First-principles data

compound & space group & theory & remark & formation energy [eV per atom] & lab value \\
\hline
Zr$_3$Se$_2$Te$_4$ & P$\bar{3}$m1 & HSE06+D3(BJ) & - & -1.21 & - \\
VNi & P4/mmm & PET-OMat-S (machine-learned potential) & - & -0.19 & - \\
ordered InP$_{0.6}$As$_{0.4}$ & C2 & HSE06 & - & -0.34 & - \\
PdTaNbTe$_6$ & Cm & rev-vdW-DF2 & doubtful: it includes the strain energy of another functional's geometry & -0.31 & - \\
ordered Zn$_{0.5}$Hg$_{0.5}$SiP$_2$ & I$\bar{4}$ & r²SCAN & doubtful: it includes the strain energy of another functional's geometry & -0.25 & - \\
W$_2$RuPt & Pmmm & r2SCAN-L & - & -0.08 & - \\
CoRuZrSi$_2$ & F222 & PET-OMat-S (machine-learned potential) & - & -0.77 & - \\
SrPdCuZn & R3m & HSE06 & - & -0.45 & - \\
Ga2ScAlO6 & C2/m & r²SCAN & - & -2.66 & - \\
ordered Mg$_{0.25}$Hg$_{0.75}$S$_{0.5}$Se$_{0.5}$ & R3m & HSE06 & - & -0.56 & - \\
Ag$_4$Au$_5$Zn & P2/m & r2SCAN+rVV10 & - & -0.10 & - \\
V$_2$NiRh & Cmcm & r²SCAN & - & -0.26 & - \\
Hg2PbBi5 & Cm & HSE06 & doubtful: it includes the strain energy of another functional's geometry & 0.10 & - \\
GdLa2O4Cl & P4/mmm & HSE06 & - & -3.37 & - \\
HfCuSi$_2$ & P4/nmm & MS2 & doubtful: it includes the strain energy of another functional's geometry & -0.39 & - \\
Cs4CdIn2Cl12 & R-3m & PET-OMAD-S (machine-learned potential) & - & -1.58 & - \\
InTlBr$_6$ & R$\bar{3}$ & LDA & doubtful: it includes the strain energy of another functional's geometry & -0.90 & - \\
Y3Ag4Al2 & C2/m & r²SCAN & - & -0.39 & - \\
Sc$_4$In$_3$N$_7$ & I4mm & TPSS & doubtful: it includes the strain energy of another functional's geometry & -1.02 & - \\
TiRhCoGa & F$\bar{4}$3m & r²SCAN & not the ground state & -0.72 & - \\
NiSbSn & R-3m & PET-OMat-S (machine-learned potential) & - & -0.11 & - \\
Mo$_2$IrCo & P4/mmm & MACE-MPA-0 (machine-learned potential) & - & -0.11 & - \\
In$_2$GaN$_3$ & P3m1 & PET-OMat-S (machine-learned potential) & - & -0.09 & - \\
BrI & P6$_3$/mmc & PET-OMAD-S (machine-learned potential) & doubtful: it includes the strain energy of another functional's geometry & 0.09 & BrI (Cmc21): formation enthalpy -2.5 kcal/mol (from solid iodine and liquid bromine, calorimetry) \\
ReRu2Sb & I4/mmm & HSE06 & - & 0.36 & - \\
B$_3$Al$_5$As$_3$Sb$_5$ & R3m & GGA-PBEsol & - & 0.14 & - \\
Nb$_2$Ir$_5$Mn & Amm2 & r²SCAN & - & -0.61 & - \\
LiHfPd$_2$ & Fm$\bar{3}$m & SCAN & - & -0.69 & - \\
Ge3Sn2SiN8 & Pm & LDA & doubtful: it includes the strain energy of another functional's geometry & -0.39 & - \\
CoVAl & I4mm & revTPSS & - & -0.32 & - \\
HfVMo2N2 & Amm2 & RPA@r2SCAN & doubtful: it includes the strain energy of another functional's geometry & -0.63 & - \\
Cd3SSe2 & P3m1 & AM05 & doubtful: it includes the strain energy of another functional's geometry & -0.59 & - \\